When ScMgRhGa in F-43m is calculated with r²SCAN, the ε1 at 633 nm is -1.6 and the optical dielectric constant (imaginary part, 633 nm) is 5.6.
We ran r²SCAN on MnNiCu2 in I-4m2 and found that its λ at the reflectance dip is 490 nm and its reflectance at the local minimum of the reflection spectrum is 51 %.